DFT results

formula; symmetry; case; method; remark; result
tetragonal PbSnPd5; P4/mmm; -0.5% strain applied along the [001] axis; r2SCAN; -; mean transverse strain 0.203 %
Sc2Cu2GeSiSb2; P-4m2; -; PBEsol; -; formation energy -0.46 eV/atom
orthorhombic Sn2ScLa2; Immm; -; HSE06; -; "density of states within about 0.2 eV of the Fermi level 0.583 states/eV per atom; shear modulus (Hill average) 41.86 GPa; Young's modulus (Hill average) 102.2 GPa; Poisson's ratio (Hill average) 0.221; longitudinal speed of sound in a polycrystal 4.380 km/s; transverse speed of sound in a polycrystal 2.622 km/s"
trigonal Ag3LaSb2; P-3m1; strained +3.38% in shear between [1-100] and [11-20]; r2SCAN; doubtful: the gap is so narrow that the bands may be crossed or inverted; computed smallest direct gap 0.579 eV
monoclinic AlCu4Rh2; C2/m; -; LDA; -; density of states within about 0.2 eV of the Fermi level 0.404 states/eV per atom
tetragonal RuCaSr2O6; I4/m; biaxially strained by -2.4% in the (001) plane; LDA; -; net magnetic moment 0.17 μB/atom
tetragonal Sn2NbTiAs2; P4mm; -; r2SCAN; -; density of states within about 0.2 eV of the Fermi level 0.295 states/eV per atom
monoclinic ZnHgBe2TeSe3; Cm; -; r2SCAN; -; "lattice constant a 27.63 Å; lattice constant b 3.977 Å; lattice constant c 6.875 Å; density 5.884 g/cm³; mean distance to the nearest neighbour 2.390 Å; β of the conventional cell 104.3 °"
trigonal Sn3SeTe2; P-3m1; -; HSE06; -; computed band gap 0.00 eV
monoclinic Sc3Y3C2; C2/m; C2/m-ordered, unlike-pair fraction 50%; PBEsol; -; "density of states within about 0.2 eV of the Fermi level 1.220 states/eV per atom; energy relative to the C2 order -1.194 meV/atom"
cubic Mo2Ta; Fd-3m; -; HSE06; -; volume 16.8 Å³/atom
orthorhombic AlGa2PAs2; Imm2; -; HSE06; -; computed band gap 2.07 eV